First-principles data

| compound | space group | case | functional | remark | result |
|---|---|---|---|---|---|
| digallium trisulfide (Ga2S3) | P63cm | - | r2SCAN+rVV10, without spin-orbit coupling, averaged at 300 K, over all directions | - | ⟨mh*⟩ 1.69 m_0 |
| LaSn2Se2I3 | Cmcm | neutral Sn vacancy | DFT (r2SCAN) | - | change in net magnetic moment per vacancy 0.47 μ_B |
| Cd2TeS | R3m | - | r2SCAN+rVV10 | - | crystal density 5.40 g/cm^3; formation energy ΔEcp relative to the most competing phases 52 meV/atom; cohesion energy 2.66 eV per atom |
| Ba2MgH6 | Fm-3m | - | r2SCAN+rVV10 | - | net magnetization 0.00 Bohr magnetons per atom |
| Ni2Cu5Sn4Sb4 | Cm | - | DFT (r2SCAN) | - | cell volume per atom 19.1 A^3/atom |
| Sc5N4 | R-3m | - | DFT (r2SCAN) | - | crystal density 4.01 g/cm^3; formation energy ΔEcp relative to the most competing phases 16 meV/atom; cohesion energy 6.31 eV per atom; N(EF) 0.28 per eV per atom |
| ordered GaSb0.1P0.9 | Cm | - | r2SCAN+rVV10 | - | G 54 GPa; Young's modulus E 133 GPa |
| Mo2GaB2 | Pmmn | neutral gallium vacancy (V_Ga) | DFT (r2SCAN) | - | change in net magnetic moment per vacancy 0.00 μ_B |
| La2Pd3Hg5 | Ibam | (101)-oriented surface | DFT (r2SCAN) | - | E_surf 0.78 J/m2 |
| half-Heusler ScPdSb | F-43m | - | DFT (r2SCAN) | - | cell volume per atom 21.3 A^3/atom |
| ordered CoGe0.3Si0.7 | P21 | (100)-oriented surface | DFT (r2SCAN) | on (100), O next to Co and Ge, H to Co | dissociative chemisorption energy of H2O with fragments on neighbouring sites at the r²SCAN level 0.08 eV |
| Ba3Ca4H12BrCl | P-6 | (10-10)-oriented surface | DFT (r2SCAN) | - | E_surf 0.43 J/m2 |